Computed values

r²SCAN+rVV10 on rescaled r²SCAN geometries predicts that P trapped at a vacancy of W in WC (P-6m2) (remark: not checked against measurements; the small cell strains the interstitial, raising its energy) has a log10 of the vacancy-to-host-atom ratio at which half of the phosphorus is trapped at 100 °C of -94.9, a log10 of the vacancy-to-host-atom ratio at which half of the phosphorus is trapped at 400 °C of -52.9 and a log10 of the vacancy-to-host-atom ratio at which half of the phosphorus is trapped at 800 °C of -33.4.
DFT-r2SCAN gives the V_Si–P complex in orthorhombic NiSi (nickel monosilicide) (#62) (remark: not checked against measurements; the lowest interstitial has a host atom off its site, which may take a high barrier to reach; in the undisturbed crystal it would dissolve less, bind to vacancies much more strongly and perhaps move faster) a log10 of the vacancy-to-host-atom ratio at which half of the phosphorus is trapped at 100 °C of -57.9, a log10 of the vacancy-to-host-atom ratio at which half of the phosphorus is trapped at 400 °C of -32.0 and a log10 of the vacancy-to-host-atom ratio at which half of the phosphorus is trapped at 800 °C of -20.1.
DFT-r2SCAN predicts that the V_Si–P complex in orthorhombic TiSi<sub>2</sub> (titanium disilicide) (#70) (remark: not checked against measurements; the lowest interstitial has a host atom off its site, which may take a high barrier to reach; in the undisturbed crystal it would dissolve less, bind to vacancies more strongly and perhaps move faster) has a log10 of the vacancy-to-host-atom ratio at which half of the phosphorus is trapped at 100 °C of -66.5, a log10 of the vacancy-to-host-atom ratio at which half of the phosphorus is trapped at 400 °C of -36.7 and a log10 of the vacancy-to-host-atom ratio at which half of the phosphorus is trapped at 800 °C of -22.8.